Computed values

Crystal  Symmetry  Case  Functional  Remark  Result
Sc2InN3  P-3m1, trigonal  (10-10) in-plane biaxial strain of -2%  PET-OMAD-S (machine-learned potential)  -  strain energy 12.49 meV/atom; half-trace of the in-plane stress tensor (compression negative) -8.870 GPa
CoAgAl  I4mm, tetragonal  under uniaxial strain of +1.6% in the [001] direction, other dimensions fixed  PET-OMAD-S (machine-learned potential)  -  strain energy 1.671 meV/atom; uniaxial stress (tension positive) 2.475 GPa
BAlP2  P-4m2, tetragonal  [110]–[001] shear strain: +4.5%  PET-OMat-S (machine-learned potential)  -  strain energy 8.992 meV/atom; shear stress σ_s 3.955 GPa
HfZrTiN3  P3m1  +3% biaxial strain in the (0001) plane, other dimensions held  PET-MAD-S 1.6 (machine-learned potential)  -  strain energy 29.34 meV/atom; half-trace of the in-plane stress tensor (compression negative) 13.15 GPa
Ba2LaNbO6  C2/m, monoclinic  (010) in-plane biaxial strain of +1.5%  r²SCAN  -  strain energy 4.737 meV/atom; half-trace of the in-plane stress tensor (compression negative) 3.243 GPa
rutile TiO2  P42/mnm  +1% biaxial strain in the (001) plane, other dimensions held  PET-MAD-S 1.6 (machine-learned potential)  -  strain energy 2.825 meV/atom; half-trace of the in-plane stress tensor (compression negative) 4.226 GPa
Zr2Ni2ZnGe  Amm2  +1% uniaxial strain along [010]  MACE-MPA-0 (machine-learned potential)  -  strain energy 0.773 meV/atom; uniaxial stress (tension positive) 1.618 GPa
face-centered cubic silver  -  under uniaxial strain of +2.4% in the [110] direction  EAM (force field)  -  strain energy 2.283 meV/atom; uniaxial stress (tension positive) 1.700 GPa
HfSiC2  R3m  +3.38% shear strain between [11-20] and [1-100]  PET-OMat-S (machine-learned potential)  -  strain energy 4.264 meV/atom; shear stress σ_s 3.094 GPa
FePt2Ni  P4/mmm, tetragonal  under uniaxial strain of +2.4% in the [001] direction  EAM (force field)  -  strain energy 1.308 meV/atom; uniaxial stress (tension positive) 1.482 GPa
rock-salt barium sulfide  Fm-3m, cubic  (001) in-plane biaxial strain of +1.5%  SevenNet-l3i5 (machine-learned potential)  -  strain energy 3.921 meV/atom; half-trace of the in-plane stress tensor (compression negative) 1.190 GPa
Hg2Zn5S6Se  R3m, rhombohedral  (0001) in-plane biaxial strain of -1.5%  WC  -  strain energy 3.414 meV/atom; half-trace of the in-plane stress tensor (compression negative) -1.670 GPa
SiGe7  Cm  +2% biaxial strain in the (010) plane, other dimensions held  r²SCAN  -  strain energy 9.714 meV/atom; half-trace of the in-plane stress tensor (compression negative) 3.572 GPa
GeSi13  Cm  -1.5% biaxial strain in the (001) plane  PBEsol  -  strain energy 5.441 meV/atom; half-trace of the in-plane stress tensor (compression negative) -2.899 GPa
ordered Hg0.5Zn0.5S  P3m1, trigonal  +1.6% biaxial strain parallel to (0001), zero out-of-plane strain  PET-OMAD-S+D3(BJ) (machine-learned potential)  -  strain energy 4.894 meV/atom; half-trace of the in-plane stress tensor (compression negative) 2.218 GPa
LaEuP2O8  I-4m2  -2% biaxial strain in the (110) plane  PET-OMat-S (machine-learned potential)  -  strain energy 5.226 meV/atom; half-trace of the in-plane stress tensor (compression negative) -3.051 GPa
TaVMoO8  Cm  -0.75% biaxial strain in the (010) plane  PBEsol  -  strain energy 1.831 meV/atom; half-trace of the in-plane stress tensor (compression negative) -2.518 GPa
α-lithium aluminate  R-3m, rhombohedral  under uniaxial strain of +1% in the [0001] direction, other dimensions fixed  PET-OMat-S (machine-learned potential)  doubtful: a control may not isolate what it is meant to, or may not be quite as described  strain energy 0.614 meV/atom; uniaxial stress (tension positive) 2.420 GPa
La2AuCuSe4  Pma2, orthorhombic  (001) in-plane biaxial strain of -3.6%  MACE-MPA-0 (machine-learned potential)  -  strain energy 14.76 meV/atom; half-trace of the in-plane stress tensor (compression negative) -2.582 GPa
Ga3AlP3Sb  P3m1  -3% biaxial strain in the (10-10) plane  PET-OMAD-S+D3(BJ) (machine-learned potential)  -  strain energy 16.67 meV/atom; half-trace of the in-plane stress tensor (compression negative) -4.187 GPa
ordered Mg0.5Zn0.5O  R3m, rhombohedral  -4.5% biaxial strain parallel to (0001), zero out-of-plane strain  PBE  -  strain energy 51.06 meV/atom; half-trace of the in-plane stress tensor (compression negative) -15.82 GPa
Y2VPO8  I-4m2, tetragonal  -3% biaxial strain parallel to (001), zero out-of-plane strain  PET-OMat-S (machine-learned potential)  -  strain energy 21.61 meV/atom; half-trace of the in-plane stress tensor (compression negative) -9.747 GPa
GeSSe  Cc, monoclinic  under uniaxial strain of -3% in the [001] direction  PBEsol  -  strain energy 2.771 meV/atom; uniaxial stress (tension positive) -1.129 GPa
BaSbCl  Cc, monoclinic  under uniaxial strain of +1.5% in the [010] direction, other dimensions fixed  PBEsol  doubtful: a control may not isolate what it is meant to, or may not be quite as described  strain energy 1.577 meV/atom; uniaxial stress (tension positive) 0.329 GPa